Simulation summary

We ran GGA-PBE on the (11-20) surface of AuAg3 (space group R-3m) (7.4 Å film) and found that its vacuum work function is 4.32 eV.
When AuSe (gold selenide) (space group C2/m, No. 12) is calculated with GGA-PBEsol, the formation energy per atom is -0.05 eV/atom. In experiments on it, the formation enthalpy is -7.9 kJ/mol (monoclinic, 298 K).